DFT results

Within r2SCAN meta-GGA, the (001) facet of TiNi<sub>2</sub>B<sub>4</sub> (Immm, no. 71) is found to have an adsorption energy of whole H2O in r2SCAN of -0.54 eV.

Within r2SCAN meta-GGA, the (010) surface of Ta3GaC (Cmcm) is found to have an adsorption energy of whole H2O in r2SCAN of -0.75 eV.

Within r2SCAN meta-GGA, the (0001) surface of LaNi2Si (R-3m) is found to have an adsorption energy of whole H2O in r2SCAN of -0.72 eV.

The (100) surface of Ti6PtBi (Pm-3) was studied in r2SCAN meta-GGA, where its adsorption energy of whole H2O in r2SCAN equals -1.06 eV.

The (10-10) surface of HgTi3N2 (P63/mmc) was studied in r2SCAN meta-GGA, where its adsorption energy of whole H2O in r2SCAN equals -0.91 eV.

Within r2SCAN meta-GGA, the (10-1) facet of CuNbTe<sub>2</sub> (P2<sub>1</sub>/m, no. 11) is found to have an adsorption energy of whole H2O in r2SCAN of -0.57 eV.

Within r2SCAN meta-GGA, the (11-20) facet of In<sub>2</sub>Bi (P6<sub>3</sub>/mmc, no. 194) is found to have an adsorption energy of whole H2O in r2SCAN of -0.19 eV.

Within r2SCAN meta-GGA, the (131) facet of Ti<sub>5</sub>TaN<sub>6</sub> (C2/m, no. 12) is found to have an adsorption energy of whole H2O in r2SCAN of -0.70 eV.

The (103) facet of Cu2TmGe2 (I4/mmm) was studied in r2SCAN meta-GGA, where its adsorption energy of whole H2O in r2SCAN equals -0.94 eV.

The (121) facet of perovskite LuCrO<sub>3</sub> was studied in r2SCAN meta-GGA, where its adsorption energy of whole H2O in r2SCAN equals -1.44 eV.

Within r2SCAN meta-GGA, the (101) facet of RuN<sub>2</sub> (Pnnm, no. 58) is found to have an adsorption energy of whole H2O in r2SCAN of -0.71 eV.

The (101) facet of ScCoSn (Pnma, no. 62) was studied in r2SCAN meta-GGA, where its adsorption energy of whole H2O in r2SCAN equals -0.98 eV.

Within r2SCAN meta-GGA, the (11-21) surface of Ti2P (P-62m) is found to have an adsorption energy of whole H2O in r2SCAN of -1.41 eV.

The (102) facet of FeCoB<sub>2</sub> (Pmc2<sub>1</sub>, no. 26) was studied in r2SCAN meta-GGA, where its adsorption energy of whole H2O in r2SCAN equals -0.63 eV.

Within r2SCAN meta-GGA, the (121) surface of Co4Zn (I4/m) is found to have an adsorption energy of whole H2O in r2SCAN of -0.44 eV.

Within r2SCAN meta-GGA, the (110) surface of tetragonal Mn2B (I4/mcm) is found to have an adsorption energy of whole H2O in r2SCAN of -0.71 eV.

Within r2SCAN meta-GGA, the (211) facet of Hf<sub>2</sub>TiSi<sub>2</sub> (P4/mbm, no. 127) is found to have an adsorption energy of whole H2O in r2SCAN of -1.28 eV.

Within r2SCAN meta-GGA, the (112) facet of RuIr<sub>3</sub> (I4/mmm, no. 139) is found to have an adsorption energy of whole H2O in r2SCAN of -0.67 eV.

The (01-15) facet of Zr<sub>3</sub>N<sub>2</sub> (R-3m, no. 166) was studied in r2SCAN meta-GGA, where its adsorption energy of whole H2O in r2SCAN equals -0.79 eV.

The (10-17) surface of Bi2AsS (R-3m) was studied in r2SCAN meta-GGA, where its adsorption energy of whole H2O in r2SCAN equals -0.38 eV.

Within r2SCAN meta-GGA, the (001) surface of CaHfIr (P4/nmm) is found to have an adsorption energy of whole H2O in r2SCAN of -0.83 eV.

Within r2SCAN meta-GGA, the (110) facet of Cu<sub>3</sub>BeS<sub>4</sub> (I-42m, no. 121) is found to have an adsorption energy of whole H2O in r2SCAN of -1.18 eV.

Within r2SCAN meta-GGA, the (001) facet of MnSn<sub>4</sub> (I4/mmm, no. 139) is found to have an adsorption energy of whole H2O in r2SCAN of -0.14 eV.

Within r2SCAN meta-GGA, the (112) facet of VW<sub>2</sub>B<sub>4</sub> (Immm, no. 71) is found to have an adsorption energy of whole H2O in r2SCAN of -0.85 eV.

The (01-13) facet of BiIn<sub>2</sub>Te<sub>3</sub> (P-3m1, no. 164) was studied in r2SCAN meta-GGA, where its adsorption energy of whole H2O in r2SCAN equals -0.38 eV.

Within r2SCAN meta-GGA, the (10-10) facet of CaCu<sub>2</sub>Zn<sub>3</sub> (P6/mmm, no. 191) is found to have an adsorption energy of whole H2O in r2SCAN of -0.76 eV.

Within r2SCAN meta-GGA, the (111) facet of Mn<sub>23</sub>B<sub>6</sub> (Fm-3m, no. 225) is found to have an adsorption energy of whole H2O in r2SCAN of -0.74 eV.

Within r2SCAN meta-GGA, the (10-14) facet of TiTaC<sub>2</sub> (R-3m, no. 166) is found to have an adsorption energy of whole H2O in r2SCAN of -0.59 eV.

The (111) facet of MgPdIn (F-43m, no. 216) was studied in r2SCAN meta-GGA, where its adsorption energy of whole H2O in r2SCAN equals -0.75 eV.

The (103) facet of Pd<sub>13</sub>B<sub>2</sub> (P-1, no. 2) was studied in r2SCAN meta-GGA, where its adsorption energy of whole H2O in r2SCAN equals -0.57 eV.

The (0001) facet of Ta<sub>2</sub>Cr<sub>2</sub>C<sub>3</sub> (R-3m, no. 166) was studied in r2SCAN meta-GGA, where its adsorption energy of whole H2O in r2SCAN equals -0.36 eV.

Within r2SCAN meta-GGA, the (001) facet of Mn<sub>3</sub>Co<sub>3</sub>Ga<sub>2</sub> (Pmmm, no. 47) is found to have an adsorption energy of whole H2O in r2SCAN of -0.56 eV.